DFT results

formula  system  method  remark  result
freestanding Hf0.5Zr0.5O2 membrane with (011) faces and 8 cation layers, derived from the polar oIII polymorph (Pca2_1)  P along c, Hf and Zr ordered on alternate planes, adsorption of 1 × (Cl⁻ on the positive side, H⁺ on the negative side) per 37 Å²  HSE06 on r2SCAN+rVV10 geometries  not checked against measurements; sensitive to the arrangement of H; the k-mesh can miss a band edge  ionization energy (IE) of the surface toward which the polarization points 9.06 eV; IP on the negative side of the polarization 6.24 eV; χ (P⁺ surface) 4.25 eV; EA of the negatively polarized surface 1.42 eV; calculated band-gap energy (counting any surface states) 4.82 eV
freestanding HfO2 membrane with (111) faces and 5 cation layers, derived from the polar oIII polymorph (Pca2_1)  [001] polar axis, 1×2 in-plane cell, 3 F⁻ per 90 Å² cell added to the positive side, each paired with one F replacing O on the negative side  r2SCAN+rVV10  not checked against measurements; the k-mesh can miss a band edge  ionization energy (IE) of the surface toward which the polarization points 7.07 eV; IP on the negative side of the polarization 6.35 eV; χ (P⁺ surface) 2.80 eV; EA of the negatively polarized surface 2.08 eV; calculated band-gap energy (counting any surface states) 4.27 eV
slab model of the monoclinic ZrO2 (111) surface (P21/c, free-standing, 5 cation layers)  ε_xx = ε_yy = -1.5%, clean slab  one-shot HSE06 on r2SCAN+rVV10 orbitals and geometries  not checked against measurements; the k-mesh can miss a band edge  E_vac − E_VBM averaged over both surfaces 7.96 eV; mean electron affinity of the two faces 2.52 eV; calculated band-gap energy (counting any surface states) 5.44 eV